{"compound": "polar o-phase (Pca21) Hf₀.₅Zr₀.₅O₂ (111) layer between two grounded Rh (111) contacts", "system": "6 cation planes thick, ordered alloy, fcc Rh strained to fit the film, abrupt single-domain model, polarization counted from cubic fluorite, with 1/2 O removed and 1/2 F added for each outermost cation at its top interface, polarized toward the top interface", "method": "LDA on r²SCAN+rVV10 geometries", "remark": "not checked against measurements", "E⊥ in the film (normal to the film plane, negative if opposing P) [MV/cm]": -0.3}
{"compound": "Pt(001) top electrode / P4mm PbTiO₃(001) / SrO-terminated SrRuO₃(001) bottom electrode stack under short-circuit conditions", "system": "17 cation planes with TiO₂ terminal layers, cubic perovskite SrRuO₃ plus fcc Pt taking the film's in-plane lattice constant, abrupt single-domain, negative polarization bound charge at the top interface", "method": "RPBE on r²SCAN+rVV10 geometries", "remark": "not checked against measurements; carriers spilled into the film in r2SCAN+rVV10, so barriers and fields reflect a pinned band edge, not the interface", "E⊥ in the film (normal to the film plane, negative if opposing P) [MV/cm]": -2.8}
{"compound": "a shorted capacitor of polar (Pca21) ZrO2 (001) between Rh(111) electrodes", "system": "8 cation planes thick, fcc Rh strained to fit the film, abrupt single-domain model, polarization counted from cubic fluorite", "method": "RPBE on r²SCAN+rVV10 geometries", "remark": "not checked against measurements", "E⊥ in the film (normal to the film plane, negative if opposing P) [MV/cm]": 3.7}
{"compound": "short-circuited TiN(111)/Al₀.₆₇Sc₀.₃₃N(0001)/TiN(111) capacitor with a wurtzite film and Ti-terminated electrodes", "system": "8 cation planes, ordered alloy, zigzag minority-cation chains, rock-salt TiN matched to film, abrupt, single domain, W-for-metal swap in the first electrode plane at the top interface, polarized toward the top interface", "method": "TASK on r²SCAN+rVV10 geometries", "remark": "not checked against measurements; the electrode is strained by up to 5.6%; an electrode reconstructed", "E⊥ in the film (normal to the film plane, negative if opposing P) [MV/cm]": 5.1}
{"compound": "short-circuited RhAl(110)/HfO₂(001)/RhAl(110) capacitor with a ferroelectric Pca2_1 film", "system": "single-domain film of 8 cation layers, sharp interfaces, RhAl (CsCl structure) strained to the film lattice, P relative to cubic fluorite", "method": "RPBE on r²SCAN+rVV10 geometries", "remark": "not checked against measurements", "E⊥ in the film (normal to the film plane, negative if opposing P) [MV/cm]": 3.6}
{"compound": "short-circuited Ag(111)/Hf₀.₅Zr₀.₅O₂(001)/Ag(111) capacitor with a polar Pca2_1 film", "system": "8 cation layers thick, ordered alloy, fcc Ag strained to match the film, abrupt interfaces, single domain, polarization relative to cubic fluorite", "method": "r²SCAN+rVV10", "remark": "not checked against measurements", "E⊥ in the film (normal to the film plane, negative if opposing P) [MV/cm]": 3.3}
{"compound": "short-circuited TiN(111)/AlN(0001)/TiN(111) capacitor with a wurtzite film and Ti-terminated electrodes", "system": "8 cation planes thick, rock-salt TiN strained to fit the film, abrupt single-domain model, with 2/3 N added for each outermost cation at its top interface, polarized toward the top interface", "method": "RPBE on r²SCAN+rVV10 geometries", "remark": "not checked against measurements", "E⊥ in the film (normal to the film plane, negative if opposing P) [MV/cm]": 4.5}
{"compound": "a shorted capacitor of wurtzite Al0.67Sc0.33N (0001) between Mo(110) electrodes", "system": "8 cation planes thick, ordered alloy with zigzag chains of the rarer cation, bcc Mo strained to fit the film, single domain, with Mg in place of all the outermost cations at its top interface, polarized toward the top interface", "method": "r²SCAN+rVV10", "remark": "not checked against measurements; an interface reacted", "E⊥ in the film (normal to the film plane, negative if opposing P) [MV/cm]": 1.1}
{"compound": "a shorted capacitor of polar (Pca21) ZrO2 (001) between Ti-ended TiN(111) electrodes", "system": "8 cation planes thick, rock-salt TiN strained to fit the film, abrupt single-domain model, polarization counted from cubic fluorite, with 1/2 O added for each outermost cation at its top interface, polarized away from the top interface", "method": "TASK on r²SCAN+rVV10 geometries", "remark": "not checked against measurements; a band edge is near the Fermi level in r2SCAN+rVV10, so carriers may spill into the film", "E⊥ in the film (normal to the film plane, negative if opposing P) [MV/cm]": -3.3}
{"compound": "short-circuited MoN(0001)/Pca2_1-Hf₀.₅Zr₀.₅O₂(001)/MoN(0001) heterostructure with each electrode terminated by its Mo plane", "system": "8 cation layers thick, ordered alloy, NiAs-type MoN strained to match the film, abrupt interfaces, single domain, polarization relative to cubic fluorite", "method": "LDA on r²SCAN+rVV10 geometries", "remark": "not checked against measurements; the electrode is strained by up to 8.1%", "E⊥ in the film (normal to the film plane, negative if opposing P) [MV/cm]": 5.2}
{"compound": "V(001)/P4mm-BaTiO₃(001)/V(001) junction in short circuit", "system": "17 cation planes thick, ending in BaO, bcc V strained to fit the film, started as one domain, polarity named as it started", "method": "RPBE on r²SCAN+rVV10 geometries", "remark": "not checked against measurements; the electrode is strained by up to 5.9%; the film split into two opposed domains, so its polarization and field are only means; carriers spilled into the film in r2SCAN+rVV10, so barriers and fields reflect a pinned band edge, not the interface; rough, as the potential in the film isn't linear", "E⊥ in the film (normal to the film plane, negative if opposing P) [MV/cm]": -0.1}
{"compound": "a shorted capacitor of polar (Pca21) HfO2 (001) between W(110) electrodes", "system": "8 cation planes thick, bcc W strained to fit the film, abrupt single-domain model, polarization counted from cubic fluorite, with 1/2 O removed and 1/2 N added for each outermost cation at its top interface, polarized toward the top interface", "method": "LDA on r²SCAN+rVV10 geometries", "remark": "not checked against measurements", "E⊥ in the film (normal to the film plane, negative if opposing P) [MV/cm]": -1.6}